Within HSE06 ΔSCF on r2SCAN+rVV10 geometries, a surface O atom (bonded to H and Si, and to Hf of the adsorbate; 0.2 Å above the adsorbate-free surface's top heavy atom) beside intact adsorbed HfCl4 on α-cristobalite SiO2(101) with 4.9 single silanols per nm² (coverage 0.61 per nm²) (remark: its lab check passed, but had no case like this) is found to have a core-level O 1s binding energy (from the vacuum level of the adsorbate-free surface, calibrated to one measured line) of 539.98 eV and a core-level O 1s binding-energy shift (relative to the substrate's own line) of 2.02 eV.